Calculated properties

crystal, space group, system, theory, remark, result
second TS of Si-N bond scission by the HF2⁻ ion in aqueous solution (Si(OH)3-NHSiH3 cluster model of silicon nitride), -, "6 further explicit waters, etchant at 1 mol/L, associative path; at this point: Si-N breaks", ωB97M-V/SMD//B3LYP-D4, -, Wiberg bond order (WBO) of the silicon–nitrogen bond to the leaving group 0.08; q_IAO(central Si) 1.96 e; intrinsic atomic orbital (IAO) charge of the departing nitrogen -1.01 e
monoclinic ZrO2, "P21/c, #14", "substitutional Mg impurity at the Zr site complexed with a substitutional F impurity at the O site, in its lowest form at each charge", r2SCAN, not checked against measurements, "lowest principal value of the elastic dipole tensor for q = -1, EF = E_VBM (positive = expansive) -4.6 eV; intermediate principal value of the force dipole tensor (elastic dipole, positive for dilation of the crystal) in the -1 charge state, EF at the valence band top -0.1 eV; maximum eigenvalue of the elastic dipole tensor Pij for q = -1 and EF = E_VBM (positive = expansive) 3.0 eV"
rutile GeO2 (P42/mnm) with Cl on 2.08% of the O sites (1.5×10²¹ cm⁻³), -, "periodic array of neutral dopants, at the undoped r2SCAN lattice, no spin-orbit coupling", TASK on r2SCAN geometries, not checked against measurements, impurity potential seen by electrons 1.54 eV from EC at a crystal momentum transfer of 0.73 Å⁻¹ (rms matrix element × V_cell) 72 eV Å³
amorphous InGaZnO_x (In/Ga/Zn molar ratio 2/3/1), -, "O atom (bonded to 2 In and 1 Ga; 2.31 Å from the defect) at an O vacancy with one H 2.5 Å away (charge -1; as H on metal; the missing O was bonded to 2 In, 1 Ga and 1 Zn; the metals nearest to the vacant site are In at 1.6 Å, Ga at 1.7 Å, Zn at 2.3 Å, In at 2.6 Å and In at 3.5 Å)", LAK on r2SCAN geometries, "such values missed their lab check; a learned potential made the glass; metals trap two of the electrons, and in HSE06 such forms are almost never as stable as charge +1", ¹⁷O quadrupole coupling constant (C_Q) 4.72 MHz
wurtzite AlN, P63mc, "Hf on Al's site next to a vacancy of N, charge 0, spin 1, about Cs symmetry, nucleus: N with 4 Al at 1.87 to 1.91 Å, 3.57 Å from the atom with the most spin, mean of 2 alike", r2SCAN on HSE06 geometries, -, ¹⁴N NQCC -0.16 MHz; spin density integrated over the atom's Voronoi cell 0.061 electrons
1T-HfS2, "P-3m1, #164", substitutional Pd impurity at the Hf site, DD-RSH-CAM, a lower state may be missing, zero-phonon line for hole capture in charge state -1 1.21 eV; relaxation energy for hole capture in charge state -1 0.66 eV; average phonon energy for hole capture in charge state -1 26 meV; lower bound on the Huang–Rhys factor S for hole capture in charge state -1 25.3; classical barrier for nonradiative hole capture in charge state -1 0.11 eV; luminescence band maximum for radiative capture of a hole by the defect with charge -1 0.55 eV
"(1,5-cyclooctadiene)(ethylcyclopentadienyl)iridium adsorbed on bare Ir(111)", -, "coverage 0.63 per nm², intact", r2SCAN+rVV10, "partly dissociated, with a bond stretched by over 18%", "Bader charge on the adsorbate (net, positive for electron loss) 0.30 e; work function shift upon adsorption -1.45 eV"
the reaction SiI3N(C(CH3)(NCH3))(CH3)* → Me-amd* + SiI3* on Ni/Si-terminated NiSi(010) (axes b < a < c), -, "Me-amd: N,N'-dimethylacetamidinate", harmonic transition-state theory on r2SCAN+rVV10//rev-vdW-DF2, "the same calculation in rev-vdW-DF2 missed its lab check on barriers; an adsorbate has partly split; the path may rise further; only an estimate, as no saddle converged; further bonds break past the saddle", "log10 of the reverse rate coefficient in s⁻¹ per surface site at 300 °C, for unit coverages of the reacting species -8.8"
gaseous TaOF2, -, name: difluorooxotantalum, binary-encounter-Bethe (BEB) theory on G0W0 levels//ωB97X-D3(BJ), not checked against measurements, Maxwellian electron-impact ionization rate coefficient at Te = 2 eV 1.4e-16 m³/s; Maxwellian electron-impact ionization rate coefficient at Te = 3 eV 1.2e-15 m³/s; Maxwellian electron-impact ionization rate coefficient at Te = 5 eV 8.2e-15 m³/s; Maxwellian electron-impact ionization rate coefficient at Te = 10 eV 4.7e-14 m³/s
an intermediate of the gas-phase ligand exchange Ta((CH3)3CN)(N(CH3)2)3 + SiH2Cl2 → Ta((CH3)3CN)(N(CH3)2)2Cl + SiH2ClN(CH3)2, -, "singlet, with both the old and the new bonds", ωB97X-D3(BJ), -, distance between the Si and N atoms that become bonded in the reaction 1.95 Å; Si-N Mayer bond order (bond formed by the reaction) 0.66
W replacing Ni at the coincidence-site interface joining the (110) face of NiAl to the N-terminated (000-1) face of wurtzite AlN, -, "one solute atom per 0.93 nm², matched at 8:11 surface cells, rotated by 12.4°, AlN strained by 3.7% and -2.7%", RPBE, "the same calculation in r2SCAN missed its lab check; an idealized interface, with no sites tried inside the AlN; the conductor would break within itself first", "Rice-Wang change in work of separation per solute atom, solute on the NiAl fracture surface (negative if embrittling) -0.34 eV"
uncovered (111) face of CoSi2 with a terminal silicon–cobalt–silicon trilayer, -, "O atom (bonded to C and Ti, and to Si of the surface; one of 3 alike) of intact adsorbed Ti(OMe)4, coverage 0.91 per nm²", RPBE ΔSCF on r2SCAN+rVV10 geometries, not checked against measurements, "core-level O 1s binding-energy shift (relative to O bonded to C and Ti in gaseous Ti(OMe)4, after adding the adsorbate-free surface's work function) 1.04 eV"